DFT results

HfZnAl in #74 by isotropic Eliashberg theory in r2SCAN → isotropic Eliashberg Tc 0.0 K
Ba5Sb2Te5F6 in #99 by rev-vdW-DF2 → ΔEf -2.43 eV atom⁻¹
La4Th in #164 by r2SCAN → calculated band gap 0.00 eV
Sr2MgAs2 in #36 by r2SCAN+rVV10 → D_calc 4.07 g cm⁻³, energy relative to competing phases -22 meV/atom, atomisation energy per atom 3.65 eV atom⁻¹
K4LiNb3O10 in #186 by HSE06 → calculated band gap 4.38 eV
LaCdSn2 in #123 by r2SCAN → net magnetic moment μ 0.00 μB per atom
Sc3PbB in Pm-3m by r2SCAN → D_calc 5.75 g cm⁻³, energy relative to competing phases -39 meV/atom, atomisation energy per atom 4.85 eV atom⁻¹, N(EF) 0.22 per eV per atom
CsGaS3 in #9 by r2SCAN → ΔEf -1.00 eV atom⁻¹
Li2AlGe3 in #115 by r2SCAN, from the optical spectrum → free-carrier plasma frequency ωp 4.02 eV
Tb2Re2C3 in C2/m by PET-OMat, Reuss's bound at 300 K, on a structure that the potential relaxed and DFT didn't → MLIP-predicted bulk modulus (Reuss average) at 300 K 153 GPa
Rb2SrGeSe4 in #18 by r2SCAN → D_calc 3.81 g cm⁻³, energy relative to competing phases 105 meV/atom, atomisation energy per atom 3.42 eV atom⁻¹
ScRu6P4 in P-6m2 by r2SCAN → ΔEf -0.79 eV atom⁻¹
K2HgTiO4 in Amm2 by HSE06 → calculated smallest valence-to-conduction band separation at the same k-point 3.03 eV
LiTlCl4 in #82 by G0W0@r2SCAN (with r2SCAN's spin-orbit coupling added) → calculated spin-orbit-corrected G0W0 minimum direct gap 4.94 eV, smallest vertical gap minus band gap by single-shot GW including spin-orbit effects 0.00 eV
Li10Sc3TeBr17 in #120 by r2SCAN → energy relative to competing phases 27 meV/atom
KLaSe3 in #59 by r2SCAN+rVV10 → cell volume per atom 29.8 Å³ per atom